Calculations on hafnium at the yttrium position in YBa<sub>3</sub>Sb<sub>3</sub> (C2/c, monoclinic) (substitution level 1/4) with DFT-r2SCAN yield a lattice parameter a of 10.69 angstrom, a b of 13.59 angstrom, a c lattice constant of 8.571 angstrom, an average nearest-neighbor distance at the 5-coordinate dopant site of 2.969 angstrom and a relative variation of the volume per atom of -1.602 %. Calculations on GaCoRhFe (F-43m, cubic) with DFT-r2SCAN yield a lattice parameter a of 5.863 angstrom, a ρ of 9.473 g/cm³, an avg. NN distance r<sub>NN</sub> of 2.539 angstrom and a min. internuclear distance of 2.539 angstrom.